Simulation summary

We ran DFT-HSE06 on the v<sub>O</sub>-Sr<sub>Zr</sub> associate in monoclinic zirconium dioxide (charge -1, spin 1/2, on the O site with 3 Zr at a mean 2.09 Å, about C1 symmetry, nucleus: Zr with 7 O at 2.04 to 2.29 Å, 3.53 Å from the atom with the most spin) and found that its N↑ − N↓ in the atom's Voronoi cell is 0.006 electrons, its spin-up minus spin-down s occupation in the atom's PAW sphere is 0.002 electrons and its d contribution to the site's PAW-sphere spin magnetisation is 0.003 electrons.